We ran PET-OMat-S (machine-learned potential) on AlB4N5 (Imm2) (at 12 GPa) and found that its average κL at 300 K is 190.0 W/(m K) and its Tr(κL)/3 at 300 K with zero isotopic mass variance is 214.8 W/(m K). When MgCdZnO3 (P-3m1) (-2% uniaxial strain along [0001]) is calculated with PBEsol (remark: doubtful), the static εr is 18.3. When CdCs2GeS4 (I-4) is calculated with MACE-MPA-0 (machine-learned potential), the elastic stiffness coefficient c44 is 9.57 GPa, the polycrystalline Poisson's ratio ν (Hill average) is 0.331, the longitudinal wave speed cL in a polycrystal is 3.003 km s⁻¹, the vt (polycrystal) is 1.510 km s⁻¹ and the ΘD (elastic) is 159.2 K. When CuLa2S5Sb (Ima2) is calculated with HSE06 (remark: without LO-TO splitting), the maximum zone-center phonon frequency (no LO-TO splitting) is 350 cm⁻¹. When AgNi2Sn2 (P3m1) is calculated with PBEsol, the E_f is -0.19 eV atom⁻¹. We ran r2SCAN on BaBe2N2 (I4/mcm) and found that its bulk modulus is 105 GPa. When ZnMgPtSb (F-43m) (on the lattice of LiMgPtSb) is calculated with N12-SX, the theoretical energy band gap is 0.00 eV. When HfIn6Mg2Zr3 (I4mm) is calculated with PET-OMAD-S (machine-learned potential), the min. optical phonon freq. at Γ (imag. as negative) is 48.33 cm⁻¹. When Al6AsN5 (P31m) is calculated with PBEsol (remark: doubtful), the hole conductivity effective mass (directional harmonic mean) is 1.618 m₀. We ran r2SCAN on AlScZr2 (P4mm) and found that its phonon-limited basal-plane resistivity at 300 K is 51.23 μΩ·cm, its phonon-limited resistivity along the c axis at 300 K is 119.8 μΩ·cm, its electron-phonon mass enhancement parameter λ is 0.729 and its 300 K electron mean free path is 2.430 nm. We ran SevenNet-l3i5 (machine-learned potential) on B2 CoGa (Pm-3m) (+2.25% shear strain between [001] and [110]) (remark: without LO-TO splitting) and found that its maximum zone-center phonon frequency (no LO-TO splitting) is 256 cm⁻¹. We ran r2SCAN on LuZnAl (Imma) and found that its orientationally averaged unscreened plasma frequency is 5.206 eV and its directionally averaged resistivity–mean free path product is 12.06 10⁻¹⁶ Ω m².